Calculated properties

Within MACE-MPA-0 (machine-learned potential), TiNiGe (P4/nmm) is found to have a ΔE_f of -0.61 eV/atom. hafnium oxysulfide (P2_13) (-0.75% biaxial strain in the (001) plane) was studied in PET-MAD-S 1.6+D3(BJ) (machine-learned potential), where its strain energy per atom equals 1.351 meV/atom and its ⟨σ_∥⟩ (tension positive) equals -1.908 GPa. Within DFT-r2SCAN, Co3Ni4Cu3 (P3m1) (-1% biaxial strain in the (0001) plane) is found to have a near-Fermi-level density of states (DOS, window half-width ≈ 0.2 eV) of 0.724 states/eV per atom, a degree of spin polarisation around E_F of -58.53 %, a largest local magnetic moment (spin contribution) of 2.015 μB, a strain energy per atom of 3.155 meV/atom and a ⟨σ_∥⟩ (tension positive) of -4.845 GPa. Within SCAN, HfZrTiN3 (P3m1) (+3% biaxial strain in the (0001) plane) is found to have a near-Fermi-level density of states (DOS, window half-width ≈ 0.2 eV) of 0.340 states/eV per atom. ordered Hf0.5Zr0.5SiO4 (Amm2) (at 1.5 GPa) was studied in DFT-PBE, where its electron effective mass equals 0.38 mₑ. Au3Mg2 (P-3m1) was studied in DFT-PBEsol, where its atomic volume equals 19.6 A^3/atom. R-niobium pentoxide (+1.5% uniaxial strain along [010]) was studied in DFT-PBEsol, where its first-shell Nb bond distance (max.) equals 2.169 Å and its average Poisson strain equals -0.441 %. Within PET-OMat-S (machine-learned potential), CSi9 (I-4) is found to have a wavenumber of the lowest-lying optical phonon at the Brillouin zone centre (negative if imaginary) of 181.2 1/cm. Co5Ag6Ir (P3m1) was studied in BLYP, where its net magnetic moment μ equals 0.72 μB/atom. VNBr (Cmmm) (at 6 GPa) was studied in optB86b-vdW, where its calculated electronic band gap equals 0.00 eV. FeCoPdCu (Pmmm) was studied in SevenNet-l3i5 (machine-learned potential) (remark: doubtful: it relaxed to a cell whose proportions differ from the given one's by over 8%), where its compression modulus equals 167 GPa. Within DFT-PBE, Ti8Al4CN3 (P-3m1) (+1.5% biaxial strain in the (10-10) plane, other dimensions held) is found to have a mean nearest-neighbour (NN) spacing of 2.290 Å, a minimum first-shell distance around N of 2.088 Å and a first-shell N bond distance (max.) of 2.110 Å.